First-principles data

When RhPd2In4 in I4/mmm is calculated with DFT (r2SCAN), the average net Bader charge per Rh atom is -0.76 e, the average net Bader charge per Pd atom is -0.68 e and the average net Bader charge per In atom is 0.53 e.
When TlSr2SbO6 in P21/c, #14 is calculated with DFT (r2SCAN), the average net Bader charge per Tl atom is 1.64 e, the average net Bader charge per Sr atom is 1.63 e, the average net Bader charge per Sb atom is 3.02 e and the average net Bader charge per O atom is -1.32 e.
When K3NdSm2O6 in C2/m, #12 is calculated with hybrid DFT (HSE06) (remark: 4f levels left out), the calculated direct band gap is 5.32 eV.
When SbAs in R3m, #160 is calculated with r2SCAN+rVV10, the EFG tensor eigenvalue Vzz for Sb is -9.37 ×10²¹ V/m², the EFG asymmetry parameter η at the Sb site is 0.00, the Sb NQCC (absolute value) is 123 MHz, the maximum antimony nuclear quadrupole resonance (NQR) frequency is 36.9 MHz, the EFG tensor eigenvalue Vzz for As is -3.31 ×10²¹ V/m² and the EFG asymmetry parameter η at the As site is 0.00.
When Y6IrSi2 in P-62m, #189 is calculated with DFT (r2SCAN), the abs. cross section per particle volume (small sphere in water, 400–700 nm) is 16 μm²/μm³ and the abs. cross section per particle volume (small sphere in water, 700–1350 nm) is 7.0 μm²/μm³.
When La2Pd7In12 in P-6, #174 is calculated with DFT (r2SCAN), the DOS at EF is 0.30 per eV per atom.
We ran r2SCAN+U on Ac2CoScO6 in C2/m, #12 and found that its cobalt 3d occupation number per atom is 7.1, its mean energy of the filled cobalt 3d states measured from the valence band edge is -1.86 eV, its scandium 3d occupation number per atom is 1.2, its mean energy of the filled scandium 3d states measured from the valence band edge is -2.80 eV, its actinium 6d occupation number per atom is 1.0 and its mean energy of the filled actinium 6d states measured from the valence band edge is -2.61 eV.
We ran DFT (r2SCAN) on Y3RhPt2Zn2In in Amm2 and found that its elastic tensor component C44 is 30.7 GPa, its elastic tensor component C55 is 36.3 GPa and its elastic tensor component C66 is 48.5 GPa.
We ran DFT (r2SCAN) on Sr5ZnGa6S15 in Ama2, #40 and found that its NN Ga–S separation is 2.21 Å, its NN Zn–S separation is 2.33 Å and its NN Sr–S separation is 2.89 Å.
We ran DFT (r2SCAN) on ScNiRuZn in Pmmm, #47 and found that its B0 is 156 GPa.
When CsSn4O8 in I4/m, #87 is calculated with DFT (r2SCAN), the lightness in the CIE L*a*b* color space is 23, the color coordinate a* is -5, the color parameter b* is -14 and the chroma in the CIE L*a*b* colour space is 15.
When (HCl)(HI) in Cm, #8 is calculated with r2SCAN+rVV10 shifted to the HSE06 gap, the long-wavelength limit of the optical refractive index n∞ is 1.72, the electronic dielectric constant is 2.95, the refractive index n (λ = 589 nm) is 1.75, the long-wavelength refractive-index anisotropy is 0.185, the birefringence at a wavelength of 589 nm is 0.200 and the Abbe's number is 33.
When SrYInCl6 in P-31c, #163 is calculated with r2SCAN+rVV10, the mean Bader basin volume V_Bader of Sr is 19.1 Å³, the mean Bader basin volume V_Bader of Y is 13.9 Å³, the mean Bader basin volume V_Bader of In is 31.9 Å³ and the mean Bader basin volume V_Bader of Cl is 36.2 Å³.
We ran DFT (r2SCAN) on CaAgZn2 in Cmcm, #63 and found that its plasma frequency ωp is 5.30 eV, its rms Fermi velocity ⟨v_F²⟩^(1/2) is 6.47 ×10⁵ m/s, its product of resistivity and mean free path is 12.6 ×10⁻¹⁶ Ω m², its minimum plasma energy ħω_p is 4.34 eV, its plasma frequency along the direction where it is highest is 6.54 eV and its best-axis ρλ is 8.98 ×10⁻¹⁶ Ω m².
We ran DFT (r2SCAN) on Ni2IrSb in P4/mmm and found that its real dielectric function ε1(633 nm) is 1.6 and its imaginary permittivity ε″ at 633 nm is 34.
We ran DFT (r2SCAN) on Sr2Cu4AuGe3 in P-4m2, #115 and found that its resistivity × MFP, worst axis is 42.7 ×10⁻¹⁶ Ω m².